Computed values

Crystal & Space group & System & Method & Remark & Result \\
\hline
HfNb6Mo2 & C2/m & (100) surface, 9.8 Å film & HISS & - & work function φ 3.85 eV \\
CoTeI & - & two-dimensional crystal & r2SCAN & - & EA 4.21 eV \\
LiPoO2Br & P21/m & (001) surface, 21.5 Å film & r2SCAN & - & E_vac − E_VBM 6.00 eV \\
SrNi2Al9 & P6/mmm, No. 191 & neutral V_Al defect (2-fold site), 24-atom supercell, elemental reference states & rSCAN & doubtful: it includes the strain energy of another functional's geometry & defect formation energy 0.91 eV \\